DFT results

K2ZnSn2Se6 (space group P4/ncc) (on the r2SCAN+rVV10 structure) was studied in HSE06, where its theoretical band gap equals 2.50 eV. Experiment gives K2ZnSn2Se6 (tetragonal) a band gap of 1.71 eV.
LiBa4Ga5Se12 (space group P-421c) was studied in r²SCAN0, where its theoretical band gap equals 3.92 eV.